We ran DFT-r2SCAN on Sr2AgRuO6 (space group R3) and found that its other spins edge below the valence band top is 0.17 eV and its other spins edge above the conduction band bottom is 0.86 eV.